Task: estimate the HSE06 result for NaNbO2 (P63/mmc).
Answer: calculated min. direct gap 2.459 eV

Q: What does PET-MAD-S 1.6 (machine-learned potential) give for Cl2LaP2Ta (R-3m) (at 4 GPa) (remark: doubtful: it relaxed to a cell whose proportions differ from the given one's by over 8%)?
A: The volume per atom is 21.6 Å^3/atom.

Q: What does PBEsol give for hexagonal Fe3Sn (no spin)?
A: The average DOS within approximately ±0.2 eV of the Fermi level is 3.093 states/eV per atom.

Q: What does PET-OMAD-S (machine-learned potential) give for PbSiSn2 (R3m)?
A: The shear modulus (VRH average) is 18.63 GPa, the Young's modulus (Voigt–Reuss–Hill average) is 48.66 GPa, the C11 is 68.90 GPa, the C12 is 28.61 GPa, the C13 is 26.28 GPa and the C33 is 76.36 GPa.

Q: What does PBEsol give for Pb4S3Se (R-3m) (-3% biaxial strain in the (0001) plane)?
A: The strain energy E_s is 11.87 meV atom⁻¹ and the direction-averaged in-plane stress σ_ip (positive for tension) is -2.392 GPa.

Task: estimate the PBE result for Ge4MgMn (I4/mcm).
Answer: formation energy from the elements -0.03 eV per atom

Q: What does WC give for NbZr3O8 (Pmm2) (remark: doubtful: it includes the strain energy of another functional's geometry)?
A: The formation energy from the elements is -3.28 eV per atom.

Q: What does PBE give for Ti2AlAs3 (P-6m2) (remark: doubtful: it includes the strain energy of another functional's geometry)?
A: The formation energy from the elements is -0.56 eV per atom.